Cu4ScY3 (P4/mmm) was studied in DFT (r2SCAN), where its N(E) within ~0.2 eV of E_F equals 0.579 states/eV per atom. Within DFT-PBEsol, Ag3K3Sb2 (R-3m) is found to have a bulk elastic modulus of 22 GPa. Within DFT (LDA), Ta2VSi2C5 (P3m1) is found to have a N(E) within ~0.2 eV of E_F of 0.429 states/eV per atom. Within HSE06+BSE, BeGa2SiN4 (I-42m) (on the lattice of BeAl2SiN4) is found to have a 589 nm refractive index with excitonic contributions included of 2.290.